## otherwise H-covered Si(110), gain peak (mostly the umbrella of CH3 bonded to Si) in the infrared difference spectrum (after less before, reacting groups only, field normal to the surface, 20 cm-1 line width) of the step SiH3CH3(g) → SiH2CH3* + H* (at two bonded surface atoms (bare Si and bare Si)), 1.3 nm² cell
r2SCAN+rVV10 results
remark: the product may have lower forms
harmonic wavenumber: 1262 cm-1

## Q³ α-cristobalite SiO2(101) surface (4.9 SiOH nm⁻²), band of the O-H stretch of OH bonded to Si (2 modes per cell) at the reacting site before the step O-H* + SiMe2(NMe2)2 → O-SiMe(NMe2)2* + CH4, 1.6 nm² cell
PBEsol results
remark: such values missed their lab check in r2SCAN+rVV10
harmonic wavenumber (intensity-weighted mean): 3588 cm-1